Calculated properties

crystal  symmetry  case  theory  remark  formation energy [eV/atom]  lab value
Ga3Te2S  P-3m1  -  SevenNet-l3i5 (machine-learned potential)  -  -0.24  -
AlB2-type HfB2  P6/mmm  -  vdW-DF-cx  -  -1.09  formation enthalpy -329 kJ/mol (298 K)
monoclinic Co3 Ir3 Mo1 Nb1  Pm  -  MACE-MPA-0 (machine-learned potential)  -  -0.26  -
hexagonal N8 Si3 Zr3  P-6  -  DFT (PBEsol)  doubtful: it includes the strain energy of another functional's geometry  -1.20  -
orthorhombic Br6 Cs2 Li1 Sb1  Amm2  -  DFT (PBEsol)  doubtful: it includes the strain energy of another functional's geometry  -1.62  -
orthorhombic Au1 Co2 Mn1  Pmm2  -  DFT (PBEsol)  doubtful: it includes the strain energy of another functional's geometry  0.18  -
hexagonal Cd1 Hf1 Rb2 S4  P-6m2  -  PET-OMat-S (machine-learned potential)  -  -0.89  -
wurtzite indium(III) antimonide  -  started as wurtzite  vdW-DF-C09  -  -0.03  InSb (cubic, F-43m): formation enthalpy -30.5 kJ/mol (298 K)
In3Br2I  P-6m2  -  DFT (PBEsol)  -  -0.62  -
tetragonal Cs3 Nb1 O8  I-42m  -  WC  doubtful: it includes the strain energy of another functional's geometry  -1.46  -
tetragonal Ho1 Ir2 Sn2  I4/mmm  -  DFT (PBEsol)  -  -0.40  -
PdAu6AgIn2  P3m1  -  AM05  doubtful: it includes the strain energy of another functional's geometry  0.01  -